When an O atom (bonded to 2 In, 1 Ga and 1 Zn; 3.33 Å from the defect) at interstitial H (charge +1; as a hydroxyl; nearest metals Zn at 2.4 Å, Zn at 2.4 Å, In at 2.5 Å, In at 2.6 Å and In at 2.7 Å) in amorphous In-Ga-Zn-O (In:Ga:Zn = 2:1:3) is calculated with LAK on r2SCAN geometries (remark: such values missed their lab check; a learned potential made the glass), the quadrupole coupling C_Q of ¹⁷O is 3.00 MHz.
We ran HSE06 on r2SCAN geometries on an O atom (of a hydroxyl; neighbours Ga at 1.87 Å (which has 5 O), Zn at 2.05 Å (4 O); H at 1.022 Å; 1.02 Å from the defect) at interstitial H (charge +1; as a hydroxyl; nearest metals Ga at 2.4 Å, Ga at 2.5 Å, Zn at 2.6 Å, Zn at 2.7 Å and Ga at 2.9 Å) in amorphous In-Ga-Zn-O (In:Ga:Zn = 1:3:6) (remark: such values missed their lab check; a learned potential made the glass) and found that its quadrupole coupling C_Q of ¹⁷O is 5.15 MHz and its field-gradient asymmetry η is 0.42.
We ran LAK on r2SCAN geometries on an O atom (bonded to 1 Ga and 3 Zn; 2.77 Å from the defect) at an O vacancy holding two H (charge 0; as two H on metals; the missing O was bonded to 2 Ga and 1 Zn; nearest metals Zn at 1.7 Å, Ga at 2.3 Å, Ga at 2.3 Å, Zn at 3.4 Å and Ga at 3.4 Å) in a-Ga-Zn-O (cation ratio Ga:Zn = 1:2) (remark: such values missed their lab check; a learned potential made the glass) and found that its quadrupole coupling C_Q of ¹⁷O is -2.35 MHz.
When an O atom (bonded to 1 In and 3 Zn; 3.34 Å from the defect) at an O vacancy (charge 0; the missing O was bonded to 1 In and 3 Zn; nearest metals Zn at 1.5 Å, Zn at 1.7 Å, Zn at 1.8 Å, In at 2.8 Å and In at 2.9 Å) in a-In-Zn-O (cation ratio In:Zn = 1:2) is calculated with r2SCAN meta-GGA (remark: such values missed their lab check; a learned potential made the glass), the quadrupole coupling C_Q of ¹⁷O is -2.14 MHz and the field-gradient asymmetry η is 0.48.
When an O atom (bonded to 3 Ga; 2.82 Å from the defect) at an O vacancy (charge +2; the missing O was bonded to 4 Ga; nearest metals Ga at 2.1 Å, Ga at 2.2 Å, Ga at 2.3 Å, Ga at 2.5 Å and Ga at 3.4 Å) in amorphous Ga2O3 is calculated with r2SCAN meta-GGA (remark: such values missed their lab check; a learned potential made the glass), the quadrupole coupling C_Q of ¹⁷O is 5.53 MHz and the field-gradient asymmetry η is 0.18.
When an O atom (bonded to 4 In; 3.40 Å from the defect) at an O vacancy (charge +2; the missing O was bonded to 4 In; nearest metals In at 2.2 Å, In at 2.6 Å, In at 2.7 Å, In at 2.8 Å and In at 3.6 Å) in amorphous In2O3 is calculated with LAK on r2SCAN geometries (remark: such values missed their lab check; a learned potential made the glass; includes a lasting rearrangement of the glass), the quadrupole coupling C_Q of ¹⁷O is -1.90 MHz.
When an O atom (of a hydroxyl; neighbours Zn at 2.10 Å (which has 4 O), Zn at 2.13 Å (4 O), In at 2.19 Å (5 O); H at 0.989 Å; 0.99 Å from the defect) at interstitial H (charge -1; as a hydroxyl; nearest metals Zn at 2.5 Å, Zn at 2.6 Å, Ga at 2.7 Å, In at 2.9 Å and Zn at 3.0 Å) in amorphous In-Ga-Zn oxide (In:Ga:Zn = 1:1:2) is calculated with r2SCAN meta-GGA (remark: such values missed their lab check; a learned potential made the glass; metals trap two of the electrons, and in HSE06 such forms are almost never as stable as charge +1; includes a lasting rearrangement of the glass), the quadrupole coupling C_Q of ¹⁷O is -4.98 MHz and the field-gradient asymmetry η is 0.47.
When an O atom (bonded to 1 In and 2 Zn; to 2 In and 2 Zn without the defect; 2.84 Å from the defect) at an O vacancy with one H 3.9 Å away (charge +1; as H on metal; the missing O was bonded to 1 In and 3 Zn; the metals nearest to the vacant site are Zn at 2.0 Å, Zn at 2.1 Å, Zn at 2.4 Å, In at 2.5 Å and In at 3.0 Å) in amorphous In-Ga-Zn-O (In:Ga:Zn = 3:1:1) is calculated with HSE06 on r2SCAN geometries (remark: such values missed their lab check; a learned potential made the glass; the sign means little, as η is near 1), the quadrupole coupling C_Q of ¹⁷O is -2.97 MHz.
When an O atom (bonded to 1 In, 2 Ga and 1 Zn; 3.22 Å from the defect) at interstitial H (charge +1; as a hydroxyl; nearest metals Ga at 2.4 Å, In at 2.7 Å, Ga at 3.0 Å, Zn at 3.1 Å and Ga at 3.4 Å) in amorphous In-Ga-Zn-O (In:Ga:Zn = 1:4:1) is calculated with LAK on r2SCAN geometries (remark: such values missed their lab check; a learned potential made the glass), the quadrupole coupling C_Q of ¹⁷O is -1.51 MHz.
We ran r2SCAN meta-GGA on an O atom (bonded to 3 Ga; 3.93 Å from the defect) at an O vacancy holding one H (charge -1; as H on metal; the missing O was bonded to 1 In and 3 Ga; nearest metals Ga at 1.4 Å, Ga at 2.0 Å, Ga at 2.3 Å, In at 3.1 Å and Ga at 3.3 Å) in a-In-Ga-O (cation ratio In:Ga = 1:2) (remark: such values missed their lab check; a learned potential made the glass; metals trap two of the electrons, and in HSE06 such forms are almost never as stable as charge +1) and found that its quadrupole coupling C_Q of ¹⁷O is 3.33 MHz and its field-gradient asymmetry η is 0.74.
We ran r2SCAN with semicore states on an O atom (bonded to 3 Ga at 1.84 to 1.92 Å) in a-In-Ga-O (cation ratio In:Ga = 1:5) (pristine structure from quench run 6) (remark: such values missed their lab check; a learned potential made the glass) and found that its quadrupole coupling C_Q of ¹⁷O is 6.36 MHz.
We ran HSE06 on r2SCAN geometries on an O atom (bonded to 1 In and 3 Zn; 3.87 Å from the defect) at an O vacancy with one H 2.0 Å away (charge -1; as H on metal; the missing O was bonded to 3 In and 1 Zn; the metals nearest to the vacant site are Zn at 1.5 Å, In at 2.0 Å, In at 2.3 Å, In at 2.8 Å and In at 3.0 Å) in amorphous In-Zn oxide (In:Zn = 1:1) (remark: such values missed their lab check; a learned potential made the glass; it may ionize in a larger cell; metals trap two of the electrons, and in HSE06 such forms are almost never as stable as charge +1) and found that its quadrupole coupling C_Q of ¹⁷O is -2.62 MHz.
We ran LAK on r2SCAN geometries on an O atom (bonded to 3 In and 1 Ga; to 2 In and 1 Ga without the defect; 2.60 Å from the defect) at an O vacancy holding one H (charge -1; as H on metal; the missing O was bonded to 2 In and 1 Ga; nearest metals Ga at 1.7 Å, In at 1.8 Å, In at 2.2 Å, Ga at 3.1 Å and Ga at 3.4 Å) in amorphous In-Ga-Zn-O (In:Ga:Zn = 3:2:1) (remark: such values missed their lab check; a learned potential made the glass; it may ionize in a larger cell; metals trap two of the electrons, and in HSE06 such forms are almost never as stable as charge +1) and found that its quadrupole coupling C_Q of ¹⁷O is 3.28 MHz.
We ran LAK on r2SCAN geometries on an O atom (bonded to 2 In, 1 Ga and 1 Zn; 2.79 Å from the defect) at an O vacancy (charge +2; the missing O was bonded to 1 In and 2 Zn; nearest metals Zn at 2.0 Å, In at 2.2 Å, Zn at 2.4 Å, Ga at 2.7 Å and Ga at 2.7 Å) in amorphous InGaZnO4 (remark: such values missed their lab check; a learned potential made the glass) and found that its quadrupole coupling C_Q of ¹⁷O is -1.52 MHz.
When an O atom (bonded to 3 In and 1 Ga; 2.63 Å from the defect) at an O vacancy (charge 0; the missing O was bonded to 2 In, 1 Ga and 1 Zn; nearest metals Zn at 1.7 Å, Ga at 1.7 Å, In at 2.4 Å, In at 2.4 Å and Ga at 3.3 Å) in amorphous In-Ga-Zn-O (In:Ga:Zn = 4:1:1) is calculated with LAK on r2SCAN geometries (remark: such values missed their lab check; a learned potential made the glass), the quadrupole coupling C_Q of ¹⁷O is 2.33 MHz.
When an O atom (bonded to 4 In; 3.55 Å from the defect) at an O vacancy (charge +2; the missing O was bonded to 3 In and 1 Ga; nearest metals In at 2.0 Å, In at 2.0 Å, Ga at 2.2 Å, In at 2.6 Å and Ga at 3.7 Å) in a-In-Ga-O (cation ratio In:Ga = 3:1) is calculated with LAK on r2SCAN geometries (remark: such values missed their lab check; a learned potential made the glass), the quadrupole coupling C_Q of ¹⁷O is -3.22 MHz.